DFT results

In the lab, CSi (4H, P63mc) at ambient pressure shows an electronic permittivity of 6.78 (along c). DFT (PBE) gives 4H-CSi (pressure: 5 GPa) a lowest optical-branch frequency at the BZ center (negative for an imaginary mode) of 190.9 cm⁻¹ and a relative permittivity εr (electronic contribution, averaged over directions) of 7.068.
PBE+U gives CaAgMnF6 in C2/c a maximum atom-resolved spin moment of 3.850 Bohr magnetons.
DFT (PBEsol) gives SrPbNb2O6 (strontium lead niobium oxide) in P4/mmm, #123 a D(E) averaged from about 0.2 eV below to about 0.2 eV above EF of 0.310 states/eV per atom.
DFT (PBE) gives α-Si2Sr (remark: without LO-TO splitting) a highest optical phonon frequency at Γ of 400 cm⁻¹.